First-principles data

compound, space group, case, method, remark, magnetic moment [μB per atom]
Fe1 Ga1, "Cmcm, orthorhombic", -, WC, not the ground state, 0.95
Cl3 Mn1 Na1, "R-3, rhombohedral", -1.5% equibiaxial strain in (11-20), DFT (LDA), -, 1.00
Ba2 Gd1 O6 Ta1, "Fm-3m, cubic", cell parameters taken from Ba2ScTaO6, r²SCAN-L, -, 0.70
Ag2 Mn1 Pb1 Te4, "I-42m, tetragonal", cell parameters taken from Ag2HgPbTe4, DFT (r2SCAN), -, 0.52